Simulation summary

GaSbSe2Te [P3m1] was studied in r2SCAN+D3(BJ), where its N(E) within ~0.4 eV of EF equals 0.216 states/eV per atom.